Computed values

[r2SCAN] Cu₁₆Fe₈CrSi₇Se₃₂ (C2, #5) (remark: the magnetic order is undecided): net moment = 0.00 μB/atom
[r2SCAN] TaMn₂B₄ (Immm, #71): elongation of the equilibrium shape = 1.01, flatness of the equilibrium shape = 1.123, share of the equilibrium shape on its main form of face = 53 %, mean surface energy of the equilibrium shape = 2.47 J/m², formation energy of a 5 nm particle = -0.421 eV per atom, sphericity of the equilibrium shape = 0.91
[a learned potential, on slabs that it relaxed and DFT didn't] LaWBO6 (P21): mean surface energy of the equilibrium shape, from slabs that a learned potential relaxed and DFT didn't = 0.91 J/m², share of the equilibrium shape on its main form of face, from slabs that a learned potential relaxed and DFT didn't = 31 %, flatness of the equilibrium shape, from slabs that a learned potential relaxed and DFT didn't = 1.05, elongation of the equilibrium shape, from slabs that a learned potential relaxed and DFT didn't = 1.3, sphericity of the equilibrium shape, from slabs that a learned potential relaxed and DFT didn't = 0.904
[HSE06] SiTeS (P2₁/c, #14): calculated least direct gap = 2.34 eV
[r2SCAN] Zr5TaSi4 (P4/m), (130) surface: work function = 3.94 eV
[r²SCAN+rVV10] Sc₅Se₇ (P1̄, #2): volume = 23.0 Å³/atom
[HSE06] In2TeSe (Pm): calculated band gap = 1.13 eV
[r2SCAN] HfTa₃N₆ (Ia3̄, #206): shear modulus = 112 GPa, Young's modulus = 297 GPa
[DD-RSH-CAM with spin-orbit coupling] chalcopyrite magnesium silicon arsenide: calculated excess of the least direct gap over the band gap by DD-RSH-CAM = 0.00 eV
[r²SCAN+rVV10, against HSE06's band edges] RbErZnSe₃ (Cmcm, #63), Sb-on-Se substitution (remark: 4f levels left out): defect's acceptor level, above the valence-band top = 1.07 eV, defect's deepest level, from the nearer band edge = 1.07 eV
[r2SCAN] Ti2GaC MAX phase (P63/mmc), (10-10) surface (remark: on (10−10), O next to Ti, H to Ga and Ti): barrier to splitting adsorbed H2O in r2SCAN = 0.35 eV, transition-state energy for splitting H2O in r2SCAN = -0.544 eV, energy of H2O's fragments side by side in r2SCAN = -2.32 eV
[HSE06+D3] MgZnTeSe (R3m, #160): calculated band gap = 2.66 eV
[r2SCAN] HfZr₂O(010) slab (Pnna, #52): work function = 4.13 eV
[r²SCAN+rVV10] Ba4In2O (I41/amd): elongation of the equilibrium shape = 1.11, flatness of the equilibrium shape = 1, share of the equilibrium shape on its main form of face = 38 %, mean surface energy of the equilibrium shape = 0.619 J/m², formation energy of a 5 nm particle = -1.033 eV per atom, sphericity of the equilibrium shape = 0.96
[r²SCAN+rVV10] Dy3TeSe2 (Immm) (remark: 4f moments left out): net moment = 0.00 μB/atom
[HSE06] CaNb₂N₄ (Pnma, #62): calculated band gap = 2.16 eV